DFT results

- ordered W0.5Mo0.5O3 in Pmn21, sheet, 2 layers: DFT-LDA me* 0.50 mₑ
- SnGe2SeTe2 in P3m1, S replacing Te (S_Te) (3-fold site), 1 in 8: MACE-MPA-0 (machine-learned potential) substitution energy -0.22 eV
- AlYO3 in Imma: optB88-vdW calculated largest gap near EF 4.421 eV, calculated energy of the lowest unoccupied state relative to the highest occupied state 4.421 eV
- BaH2GeO4 in I-42d: MACE-MPA-0 (machine-learned potential) E_f -1.98 eV atom⁻¹
- BiPTa2O4Se4 in Cm: GGA-PBEsol (remark: doubtful) hole conductivity effective mass (directional harmonic mean) 0.432 mₑ
- ZrHf2TiO8 in C222: LDA+U me* 0.84 mₑ
- SrHf5 in P2/m, (110) surface, 5.6 Å film: PET-OMat-S (machine-learned potential) specific surface energy 0.87 J m⁻²
- SnSi2 in I-4m2, Al replacing Sn (Al_Sn), 1 in 10: GGA-PBE calculated largest gap near EF 0.232 eV, calculated energy of the lowest unoccupied state relative to the highest occupied state 0.000 eV